First-principles data

Within r2SCAN, CaGaSn$_{2}$ (space group I4/mmm, no. 139) is found to have a reflectance (450 nm) of 74 %, a reflectance (550 nm) of 79 %, a reflectance (633 nm) of 73 % and a reflectance (650 nm) of 72 %.